First-principles data

Compound; Symmetry; System; Theory; Remark; Result
ordered BaSn0.25Si0.75Ge; P1; -; DFT-r2SCAN; -; average nearest-neighbor distance around Sn (CN = 3) 2.713 Å
ordered In0.2Al0.8P0.8As0.2; R3m; (11-20) surface plane, 7.9 Å thick film; HISS; -; computed smallest direct gap 2.542 eV
V2MoAu; P4/mmm; -; DFT-HSE06; -; average DOS within approximately ±0.4 eV of the Fermi level 0.815 states/eV per atom
WMoS3Te; R3m; Bi substituting for Te, 1 in 4; HSE06+D3(BJ); -; "computed widest band gap in the vicinity of the Fermi level 0.531 eV; computed E_gap (HOMO-LUMO) 0.000 eV"
Y2ZrRh3; P-3m1; -; DFT-PBEsol; -; "average DOS within approximately ±0.2 eV of the Fermi level 0.672 states/eV per atom; VRH shear modulus G 34.49 GPa; VRH-averaged elastic modulus E 95.32 GPa; elastic stiffness constant C11 191.3 GPa; elastic stiffness constant C12 117.9 GPa; elastic stiffness constant C13 106.0 GPa"
Ca2InBi5; I4/mmm; neutral Ca(In), supercell size: 32 atoms, reference: pure elements; DFT-PBEsol; -; defect formation enthalpy ΔH_f -1.09 eV
Pb2SSe; I41/amd; (110) surface, 8.5 Å film; DFT-HSE06; doubtful: it includes the strain energy of another functional's geometry; surface energy 0.23 J/m²
M-type hexaferrite SrFe12O19; -; neutral Vac(Fe) (site 1 of 5), periodic cell with 64 atoms; HSE03; doubtful: the run may have ended in a false, metastable or unconverged electronic or spin state; "net spin magnetisation per cell 100 μ_B; maximum local spin moment 4.202 μ_B"
zinc-blende HgTe; -; Bi(Hg), 1-in-16 replacement; DFT-r2SCAN; doubtful; substitution energy 0.92 eV
MgIn2SnAs4; I-42m; Pb(In), 1-in-10 replacement; BEEF-vdW; -; substitution energy 1.05 eV
Ni3CuAl2; Cmmm; (100) surface plane, 6.9 Å thick film; MS-B86bl; -; work function φ 4.40 eV
YPt2Zn; P4/mmm; neutral Vac(Y), supercell size: 32 atoms, reference: pure elements; optB88-vdW; doubtful: it includes the strain energy of another functional's geometry; defect formation enthalpy ΔH_f 3.67 eV
ScPt4Al3; R-3m; (11-20) surface plane, 10.7 Å thick film; DFT-HSE06; doubtful: it includes the strain energy of another functional's geometry; surface energy 1.59 J/m²
RbAgH2Br4; I222; (100) surface plane, 9.2 Å thick film; DFT (LDA); -; ionization potential (IP) 5.74 eV
rhombohedral BaBiO3; -; (11-20) surface plane, 12.4 Å thick film; DFT-HSE06; -; computed band gap 1.75 eV
Li2Ba2SbBi; P-6m2; -; DFT-r2SCAN; -; "lattice parameter a 4.966 Å; lattice parameter c 9.233 Å"